Computed values

Within transition-state theory on optB88-vdW//r2SCAN+rVV10, the reaction Ru(chd)(CO)2* + H2 → Ru(chd)(CO)2(H2) (which leaves the surface) on TiN(111), with a full layer of O in the places of the next N, and H on one O in three, carrying the product of Ru(chd)(CO)3 → Ru(chd)(CO)2* + CO (0.93 nm² cell, gas at 10 Pa) (remark: not checked against measurements) is found to have a Arrhenius activation energy of the reaction from the adsorbed state (250 °C) of 0.53 eV, a log10 of the rate constant of the reaction from the adsorbed state in s⁻¹ (250 °C) of 6.7, a log10 of the reverse rate constant in s⁻¹ (250 °C) of 9.1, a Arrhenius activation energy of desorption of the gaseous product (250 °C) of 0.77 eV, a log10 of the rate constant of desorption of the gaseous product in s⁻¹ (250 °C) of 10.2 and a log10 of the reaction probability per collision (250 °C) of -5.8. The reaction SiH(NMe2)3 → Si(NMe2)3* + H* (SiH(NMe2)3 = tris(dimethylamino)silane) at a full inhibitor layer of butanethiol (bound by BuSH → C4H9S* + ½ H2; 6.1 per nm²), less one molecule per cell, on clean W(110) (1.48 nm² cell, gas at 10 Pa) was studied in transition-state theory on optB88-vdW//r2SCAN+rVV10 (remark: not checked against measurements; from a constrained structure, not a true saddle; the inhibitors move aside, over an unknown barrier; the reference layer relaxed to a lower form; with estimated vibrations), where its Arrhenius activation energy of the reaction from the adsorbed state (250 °C) equals 4.33 eV, its log10 of the rate constant of the reaction from the adsorbed state in s⁻¹ (250 °C) equals -31.4 and its log10 of the reaction probability per collision (250 °C) equals -43.5. The reaction O-H* + InCp → O-In* + CpH (InCp = (cyclopentadienyl)indium) at a full inhibitor layer of (dimethylamino)trimethylsilane (bound by SiMe3(NMe2) + H* → SiC3H9* + C2H7N; 2.5 per nm²) on amorphous HfO2 with 6.7 OH/nm² (1.19 nm² cell, gas at 10 Pa) was studied in transition-state theory on HSE06-D3(BJ)//r2SCAN+rVV10 (remark: not checked against measurements; one patch of a glass that a learned potential made; with estimated vibrations), where its Arrhenius activation energy of the reaction from the adsorbed state (250 °C) equals 1.03 eV, its log10 of the rate constant of the reaction from the adsorbed state in s⁻¹ (250 °C) equals 2.6, its log10 of the reverse rate constant in s⁻¹ (250 °C) equals 4.5, its Arrhenius activation energy of desorption of the gaseous product (250 °C) equals 0.46 eV, its log10 of the rate constant of desorption of the gaseous product in s⁻¹ (250 °C) equals 11.5 and its log10 of the reaction probability per collision (250 °C) equals -7.3. The reaction O-H* + NiCp2 → O-Ni(C5H5)* + CpH (NiCp2 = bis(cyclopentadienyl)nickel) on amorphous SiO2 with 4.1 OH per nm² (1.45 nm² cell, gas at 10 Pa) was studied in transition-state theory on r2SCAN+rVV10 (remark: this method missed its lab check on sticking probabilities; one patch of a glass that a learned potential made; the adsorbed and transition states count from slightly different forms of the surface; the reference surface relaxed to a lower form; the slab has a lower form), where its Arrhenius activation energy of the reaction from the adsorbed state (250 °C) equals 0.93 eV, its log10 of the prefactor of the reaction from the adsorbed state in s⁻¹ (250 °C) equals 12.4 and its log10 of the rate constant of the reaction from the adsorbed state in s⁻¹ (250 °C) equals 3.5. Within transition-state theory on rev-vdW-DF2//r2SCAN+rVV10, the reaction RuO4 → RuO3* + O* at a full inhibitor layer of 1-octanethiol (bound by OctSH → C8H17S* + ½ H2; 6.1 per nm²) on clean Cu(111) (1.48 nm² cell, gas at 10 Pa) (remark: not checked against measurements; from a constrained structure, not a true saddle; the top may be a constrained point on the way into the layer; with estimated vibrations) is found to have a Arrhenius activation energy of the reaction from the adsorbed state (250 °C) of 2.40 eV, a log10 of the rate constant of the reaction from the adsorbed state in s⁻¹ (250 °C) of -11.1, a log10 of the reverse rate constant in s⁻¹ (250 °C) of -4.9 and a log10 of the reaction probability per collision (250 °C) of -21.3. Within transition-state theory on r2SCAN+rVV10, the reaction HfCl4 → HfCl3* + Cl* at a full inhibitor layer of aniline (bound by aniline → C6H6N* + ½ H2; 4.0 per nm²), less one molecule per cell, on Ru(0001) with a (2×2) overlayer of 0.25 ML O in hcp hollow sites (1.76 nm² cell, gas at 10 Pa) (remark: not checked against measurements; from a constrained structure, not a true saddle; with estimated vibrations) is found to have a Arrhenius activation energy of the reaction from the adsorbed state (250 °C) of 0.09 eV, a log10 of the prefactor of the reaction from the adsorbed state in s⁻¹ (250 °C) of 13.1, a log10 of the rate constant of the reaction from the adsorbed state in s⁻¹ (250 °C) of 12.2, a log10 of the reverse rate constant in s⁻¹ (250 °C) of 7.4 and a log10 of the reaction probability per collision (250 °C) of 0.0.